{"compound": "Co₃V₄Zr₂N₃", "space_group": "C2/c", "method": "DFT (r2SCAN)", "net magnetization [μ_B/atom]": 0.17}
{"compound": "FeHgF₆", "space_group": "P-1", "method": "r²SCAN+U", "E_f [eV atom⁻¹]": -1.94}
{"compound": "Y6ZnTe3Se2", "space_group": "C2/m", "method": "r²SCAN+rVV10", "imaginary dielectric function ε_2 (interband only) at 3 eV": 5.5, "imaginary dielectric function ε_2 (interband only) at 5 eV": 7.8}
{"compound": "Al₂InY", "space_group": "P4/mmm", "method": "DFT (r2SCAN)", "N(E_F) [per eV per atom]": 0.34}
{"compound": "InCd₂Au₂CuY₃", "space_group": "Amm2", "method": "DFT (r2SCAN)", "spectral width of the hyperbolic regime [eV]": 0.00, "avg. Im ε_inter for λ from 800 to 2500 nm": 30}
{"compound": "CuYBaSi₃", "space_group": "Fmmm", "method": "DFT (r2SCAN)", "N(E_F) [per eV per atom]": 0.46}
{"compound": "ThFr₂I₆", "space_group": "Fm-3m", "method": "DFT (r2SCAN)", "r²SCAN bandgap excluding SOC [eV]": 3.46}
{"compound": "Zn₃Au₂Cu₃", "space_group": "Pmmm", "method": "DFT (r2SCAN)", "real permittivity ε′ at 633 nm": -12, "ε_2 at 633 nm": 4.3}